We ran DFT (r2SCAN) on NiB2SiO6 [R-3] (remark: doubtful) and found that its electron effective mass m* is 3.68 mₑ. When chlorogermane [Cmc2$_1$] (at 2 GPa) is calculated with r²SCAN+D3(BJ), the electron effective mass m* is 0.51 mₑ. We ran DFT (LDA) on BaK$_2$GeSSe$_3$ [P1] (on the lattice of BaAg2GeSSe3) and found that its electron effective mass m* is 0.42 mₑ. We ran vdW-DF3-opt2 on Rb2GeBr2I2 [I4/mmm] and found that its electron effective mass m* is 0.18 mₑ.